{"formula": "ordered Cs0.5Rb0.25K0.25I", "sg": "R-3m, No. 166", "xc": "G₀W₀@r2SCAN (with r2SCAN's spin-orbit coupling added)", "calculated smallest direct gap from G0W0 with spin-orbit coupling [eV]": 6.15, "calculated G₀W₀+SOC gap difference Eg(direct) − Eg(fundamental) [eV]": 0.00}
{"formula": "cubic rubidium hexafluorotitanate", "xc": "G₀W₀@r2SCAN (with r2SCAN's spin-orbit coupling added)", "calculated smallest direct gap from G0W0 with spin-orbit coupling [eV]": 9.73, "calculated G₀W₀+SOC gap difference Eg(direct) − Eg(fundamental) [eV]": 0.02}
{"formula": "Tl2Pb2O3", "sg": "I213, No. 199", "xc": "G₀W₀@r2SCAN (with r2SCAN's spin-orbit coupling added)", "calculated smallest direct gap from G0W0 with spin-orbit coupling [eV]": 3.72, "calculated G₀W₀+SOC gap difference Eg(direct) − Eg(fundamental) [eV]": 0.33}
{"formula": "LaBiSb2O8", "sg": "C2, No. 5", "xc": "G₀W₀@r2SCAN (with r2SCAN's spin-orbit coupling added)", "calculated smallest direct gap from G0W0 with spin-orbit coupling [eV]": 4.60, "calculated G₀W₀+SOC gap difference Eg(direct) − Eg(fundamental) [eV]": 0.06}